Computed values

Within RPBE//r2SCAN+rVV10, the etch step (*Si)2Si(OH)2 + H2O(g) + NH3(g) → (*Si)Si(OH)3 + *SiH + NH3(g) (H2O breaking the Si-Si back bond, with NH3 as the proton's relay; once the site has reacted with 1 H2O) on Si(111) with a full layer of H, one on each top Si atom (1.15 nm² surface cell) (remark: r2SCAN+rVV10 missed its lab check on barriers; a higher saddle may lie on the way) is found to have an intrinsic barrier from the adsorbed state of 1.53 eV, an energy of the transition state relative to the isolated reactants of 1.10 eV and a reverse barrier from the adsorbed products of 1.64 eV.
The reaction MoOCl4 → MoOCl3* + Cl* (opening one of the surface's Si-O bonds) on a-SiO2 surface terminated by 4.1 Si-CH3 nm⁻² (1.45 nm² supercell) was studied in r2SCAN+rVV10 (remark: this method missed its lab check on barriers; a higher saddle may lie on the way; may include the release of crowding strain; one patch of a glass that a learned potential made; the slab may have a lower form), where its transition-state energy relative to the adsorbed state equals 1.34 eV and its apparent barrier (transition state vs. separated reactants) equals 0.75 eV.